DFT results

r2SCAN predicts that F/Cu(110) (fcc) with one F adatom per cell (108 Å² surface cell) (remark: not checked against measurements) has a fraction of reflected electrons that keep their in-plane wavevector of 0.86 and a fraction of electrons reflected into another band of 0.00.

HSE06 on r2SCAN geometries predicts that an O atom (neighbours Ga at 1.88 Å (which has 4 O), Ga at 1.94 Å (4 O), In at 2.19 Å (5 O), In at 2.43 Å (5 O); 2.96 Å from the defect) at an O vacancy holding one H (charge 0; as H on metal; the missing O was bonded to 3 In and 1 Ga; nearest metals Ga at 2.2 Å, In at 2.4 Å, In at 2.5 Å, In at 2.6 Å and Zn at 3.1 Å) in a-InGaZnO (In:Ga:Zn = 1:2:1) (remark: a learned potential made the glass; it may ionize in a larger cell; this form is never the stable one in HSE06) has a net s spin on the atom (in its PAW sphere) of 0.013 electrons and a net p spin on the atom (in its PAW sphere) of 0.056 electrons.

HSE06 (relaxed in HSE06) gives oxygen vacancy in amorphous gallium–zinc oxide (Ga:Zn atomic ratio 1:2) (156-atom sample no. 3) (remark: a learned potential made the glass; not checked against measurements; the RPA puts such levels lower in energy) a transition level below conduction band (+2/0, between each charge's most stable site) of 0.32 eV.

BEEF-vdW on rev-vdW-DF2 geometries predicts that an ordered monolayer of the alkyne C14H26 (R-C≡CH → RCC* + ½ H2, R = dodecyl) on bare (0001)-oriented cobalt surface (3.81 molecules per nm², 1 per cell) (remark: not checked against measurements; uncertain by about 0.2 μB) has a change in the ferromagnetic slab's spin moment on coating of -1.1 μB per molecule.

r2SCAN+rVV10 gives monoclinic (P21/c) Hf0.5Zr0.5O2 with Mg on 3.12% of the cation sites and W on 3.12% of the cation sites (stress-free, one quasi-random Hf15Zr15MgWO64 cell) (remark: not checked against measurements) a Hill bulk modulus of 174 GPa and a Hill shear modulus of 95 GPa.

rev-vdW-DF2 predicts that an AbbA BccB-stacked parallel InSe bilayer (sites lettered from the bottom, anions in capitals, in an applied vertical field D/ε0, positive upward, atoms held fixed) (remark: not checked against measurements) has an out-of-plane electronic polarizability per area over ε0 (slope of the potential step against the field) of 14.84 Å.

DD-PBE0 gives interstitial O in amorphous In-Ga oxide (In:Ga = 2:1) (remark: a learned potential made the glass; not checked against measurements, and a related check on crystals missed) a standard deviation over sites of the transition level (0/-2) of 0.22 eV and a standard deviation over sites of the transition level above valence band (0/-2) of 0.22 eV.

r2SCAN ΔSCF on r2SCAN+rVV10 geometries predicts that a surface Ir atom (bonded to 9 Ir, and to C of the adsorbate; 1.1 Å below the adsorbate-free surface's top heavy atom) beside intact adsorbed CoCp(CO)2 on Ir(111) with one fcc-bound O atom per four top-layer Ir atoms (2×2 periodicity) (coverage 0.98 per nm²) (remark: its lab check passed, but had no case like this; partly dissociated, with a bond stretched by over 18%; at best metastable, as a reacted form is lower; a bond of the surface opens) has a core-level Ir 4f7/2 binding energy (from the Fermi level, calibrated to one measured line) of 60.89 eV, a core-level Ir 4f7/2 binding-energy shift (relative to the substrate's own line) of 0.08 eV, an initial-state part of the Ir 4f7/2 shift (relative to the substrate's own line) of -0.15 eV and a final-state (screening) part of the Ir 4f7/2 shift (relative to the substrate's own line) of 0.23 eV.

HSE06 predicts that V_O defect in the interface region of a-SiO2 on a-InGaZnO4, interface model 2 (1.2 Å into the amorphous InGaZnO4 from interface 1, at a site bonded to 1 In + 2 Zn) (remark: one site in one model) has a net spin moment (charge state 0) of 0.00 μB and a shortest distance across the vacancy, Zn-Zn (charge state 0) of 2.64 Å.

transition-state theory on ωB97M-V//r2SCAN+rVV10 predicts that the reaction O-H* + Hf(MeCp)2Me(OMe) → O-Hf(MeCp)2Me* + MeOH (Hf(MeCp)2Me(OMe) = methoxo(methyl)bis(methylcyclopentadienyl)hafnium) at a full inhibitor layer of (dimethylamino)trimethylsilane (bound by SiMe3(NMe2) + H* → SiC3H9* + C2H7N; 2.5 per nm²) on amorphous HfO2 film surface with an areal OH density of 6.7/nm² (1.19 nm² cell, gas at 10 Pa) (remark: not checked against measurements; a surface atom is drawn up, over an unknown barrier; an unconfirmed saddle; one patch of a glass that a learned potential made; with estimated vibrations) has a Arrhenius activation energy of the reaction from the adsorbed state (250 °C) of 2.41 eV, a log10 of the rate constant of the reaction from the adsorbed state in s⁻¹ (250 °C) of -12.4, a log10 of the reverse rate constant in s⁻¹ (250 °C) of 9.2 and a log10 of the reaction probability per collision (250 °C) of -22.5.

PBEsol on r2SCAN geometries gives Al-site Au (Au_Al) in NiAl (Pm-3m) (rich limits set by the pure elements or spontaneous vacancies, ignoring other compounds) (remark: not checked against measurements) a solution energy (Ni-rich, Au from bulk Au) of -0.06 eV and a solution energy (Al-rich, Au from bulk Au) of 1.05 eV.

r2SCAN ΔSCF on r2SCAN+rVV10 geometries gives an Al atom (in C4H10Al; bonded to 2 C, and to 2 O of the surface) of the adsorbed product of the step O-H* + AlEt3 → O-AlEt2* + C2H6 on α-cristobalite SiO2(101) with 4.9 Q³ silanols/nm² (coverage 0.61 per nm²) (remark: not checked against measurements; the product may have lower forms) a core-level Al 2p3/2 binding-energy shift (relative to Al bonded to 3 C in gaseous AlEt3) of -0.25 eV, an initial-state part of the Al 2p3/2 shift (relative to Al bonded to 3 C in gaseous AlEt3) of 0.31 eV and a final-state (screening) part of the Al 2p3/2 shift (relative to Al bonded to 3 C in gaseous AlEt3) of -0.56 eV.

r2SCAN predicts that P substituting for Al at the Σ3 (112)[1-10] symmetric tilt grain boundary in L12 Al3Sc (most stable site, one solute atom per 1.64 nm²) has a shortest P-Sc distance from the solute of 2.63 Å, a shortest P-Al distance from the solute of 2.73 Å, a Bader charge of the P solute of -1.95 e and a Voronoi volume of the P solute of 16.8 Å³.

r2SCAN-D4/SMD//B3LYP-D4 gives HF2⁻-mediated Si–N bond breaking in the Si(NH2)2(OH)-NHSiH3 cluster model of silicon nitride in water (3 further explicit waters, etchant at 1 mol/L, associative path) (remark: this method missed its lab check; probably overstates the barrier, as another protonated group would leave first; ωB97M-V's Si-N barriers are far below those from measured etch rates) a Gibbs energy barrier at 25 °C (largest rise from the reactants or any minimum reached first) of 72.7 kJ/mol and a log10 of the Eyring rate per bond in s⁻¹ (25 °C, 1 mol/L of etchant) of 0.1.

r2SCAN on HSE06 geometries predicts that O-site P (P_O) in InGaZnO4 (P2/m) (Ga and Zn ordered in rows, charge +2, spin 1/2, on the O site with 2 Ga and 2 Zn at a mean 2.03 Å, about C1 symmetry, nucleus: O with 1 Ga at 1.96 Å and 3 In at 2.18 to 2.33 Å, 2.77 Å from the atom with the most spin) (remark: this charge is never the stable one; in a test radical the isotropic part was over 25% off the all-electron value) has an isotropic ¹⁷O hyperfine coupling a of -11.2 MHz and an axial ¹⁷O hyperfine coupling b (A∥ = a + 2b) of -6.95 MHz.

LC-ωPBE-D3(BJ)/SMD//B3LYP-D4 with no outer waters and a literature proton hydration energy gives the aqueous half-reaction [Cu(NO3)(H2O)5]⁺ + e⁻ ⇌ [Cu(NO3)(H2O)3] + 2 H2O (ligand, in any protonation state: nitrate) (remark: the same calculation in ωB97M-V/SMD missed its lab check; the method's mean absolute error on like measurements is 0.44 V) a standard reduction potential vs SHE of 0.73 V.